Simulation summary

[HSE06-D3(BJ)//r²SCAN+rVV10] otherwise unpassivated Ge(001)-(2×1), reaction CH2* → CH* + H* (decomposition of an adsorbed fragment; the group's H moves to a surface Ge atom that is bonded to its site) bridging neighbouring atoms of two dimers in one row (Ge and Ge), 2.56 nm² surface cell (remark: not checked against measurements; other bonds change too; the surface rearranged as it relaxed): reaction energy, E(products) − E(reactants) = 0.82 eV
[rev-vdW-DF2] clean Al(111), ordered monolayer of the carboxylic acid C5H10O2 (R-COOH → RCOO* + ½ H2, R = butyl), 4.84 molecules/nm², 1 per cell (remark: this kind of calculation missed its lab check; such changes were mostly too negative; a thicker slab binds a little more weakly): ΔΦ = -1.76 eV
[HSE06] alpha-Al2O3 (space group R-3c), N on O's site next to interstitial Cu, charge +2, spin 1, about C1 symmetry, nucleus: Cu with 5 O at 1.93 to 2.01 Å, 1 N at 1.94 Å and 2 Al at 2.26 to 2.28 Å, part of the defect and with the most spin (remark: transition-metal guests' couplings missed their lab check; much of the isotropic part may be the PAW potential's error; the orbital term is left out, and may be large): smallest-magnitude principal value of the ⁶³Cu hyperfine tensor = -171 MHz, intermediate-magnitude principal value of the ⁶³Cu hyperfine tensor = -186 MHz, largest-magnitude principal ⁶³Cu HFCC = -329 MHz, ⁶³Cu Fermi contact term due to core polarisation = -129 MHz
[HSE06 on r²SCAN geometries] InAs (space group F4̄3m), one-dimensional strain normal to (100), laterally clamped (remark: on a coarse k-mesh that may miss the band edges): Eg at the highest stress reached with r2SCAN = 0.00 eV
[optB88-vdW on rev-vdW-DF2 geometries] Ta-terminated (0001) face of θ-TaN, ordered monolayer of the phosphonic acid C10H6F17O3P (R-PO(OH)2 → RPO3H* + ½ H2, R = 1H,1H,2H,2H-perfluorodecyl) (remark: this kind of calculation missed its lab check; at one density or more, a head's P has sunk onto the metal, so it's no plain phosphonate; at one density or more, a packing that reacted further is lower, so the layer may not last; at one density or more, a proton has passed between the heads, so the equation gives their average form): energetically most favorable coverage on a per-molecule basis (out of 2.69, 3.36 and 3.84) = 3.84 molecules/nm²
[DD-PBE0 on HSE06 geometries] wurtzite GaN, Mn_Ga-Li_Ga complex, charge -2, spin 2, about Cs symmetry, nucleus: Mn with 4 N at 1.85 to 2.04 Å, part of the defect and with the most spin: integrated spin magnetization in the atom's Voronoi volume = 3.807 electrons
[HISS] O interstitial in amorphous In₂O₃, at a site where it relaxes in charge state 0 to a peroxide ion, with O–In bonds of 2.17, 2.46 and 2.46 Å on one O and 2.12 and 2.22 Å on the other (remark: a learned potential made the glass; not checked against measurements, and a related check on crystals missed; one site in one model; may include the glass's own relaxation; includes a lasting rearrangement of the glass): (0/2-) level's depth below the conduction band minimum = 1.18 eV, (0/2-) level relative to the valence band maximum = 1.75 eV
[HSE06] polar orthorhombic HfO₂ (space group Pca2₁), Ti_Hf-Mg_Hf complex, charge -1, spin 1/2, about C1 symmetry, nucleus: Ti with 7 O at 1.78 to 2.52 Å, part of the defect, 3.53 Å from the atom with the most spin (remark: transition-metal guests' couplings missed their lab check; this charge is never the stable one; the electron may be partly the host's own): smallest-magnitude principal value of the ⁴⁷Ti hyperfine tensor = 0.12 MHz, principal titanium-47 hyperfine parameter of intermediate magnitude = -0.13 MHz, ⁴⁷Ti hyperfine matrix eigenvalue with the largest absolute value = 0.13 MHz, core-polarization (CP) term of the ⁴⁷Ti contact hyperfine interaction = -0.06 MHz
[PBEsol] diffusion of the interstitial N along the coincidence interface of Al3Sc(111) with N-terminated wurtzite AlN(000-1), matched at 4:13 surface cells, rotated by 13.9°, AlN strained by 3.2% and 3.2% (remark: the same calculation in r2SCAN missed its lab check; an idealized interface): migration barrier Em, [101̄] direction = 1.26 eV, migration barrier Em, [1̄21̄] direction = 1.26 eV, minimum migration barrier over directions, relative to the bulk value = 0.16 eV, migration barrier in the easiest direction minus the bulk's, plus the segregation energy = -1.19 eV
[LAK ΔSCF on r²SCAN geometries] amorphous In-Ga-O with In:Ga = 1:1, O atom (neighbours Ga at 1.93 Å (which has 3 O), Ga at 1.93 Å (6 O), In at 2.19 Å (6 O); 3.29 Å from the defect) at an O vacancy with one H 3.2 Å away (charge -1; as H on metal; the missing O was bonded to 3 In and 1 Ga; the metals nearest to the vacant site are Ga at 1.7 Å, In at 1.8 Å, In at 2.5 Å, Ga at 3.6 Å and Ga at 3.7 Å) (remark: not checked against measurements; a learned potential made the glass; metals trap two of the electrons, and in HSE06 such forms are almost never as stable as charge +1; without the cell's charged background, about 0.2 eV higher per unit of positive charge): O 1s core-level shift (CLS) from the mean O binding energy in the pristine film = -0.67 eV
[HSE06 on r²SCAN geometries] amorphous In-Zn-O with In:Zn = 2:1, In atom (with a share of the trapped electrons; neighbours O at 2.16, 2.17 and 2.19 Å; H at 1.91 Å; nearest metal In at 2.91 Å; 1.56 Å from the defect) at an O vacancy with one H 2.5 Å away (charge -1; as H on metal; the missing O was bonded to 4 In; the metals nearest to the vacant site are In at 1.6 Å, In at 1.9 Å, In at 2.4 Å, In at 2.6 Å and Zn at 3.6 Å) (remark: such values missed their lab check, which had only other elements; a learned potential made the glass; it may ionize in a larger cell; metals trap two of the electrons, and in HSE06 such forms are almost never as stable as charge +1): ¹¹⁵In quadrupole coupling C_Q (eQV_zz/h) = 178 MHz, EFG asymmetry parameter η = 0.40
[HSE06 on r²SCAN+rVV10 geometries] P in place of N at the 180° domain wall on (21-30) in wurtzite GaN, an IDB* with a kink every 2½ cells, whose step moves those kinks, charge 0, one defect per 87 Å² of wall (remark: not checked against measurements): ΔE‡ of the domain-wall step through the defect, easier direction = 1.002 eV, domain-wall step barrier through the defect, harder direction = 1.010 eV, highest overall energy barrier for domain-wall motion past the defect in the easier direction = 1.309 eV, highest overall energy barrier for domain-wall motion past the defect in the harder direction = 1.339 eV, domain-wall motion barrier without the defect, for the same wall area = 1.137 eV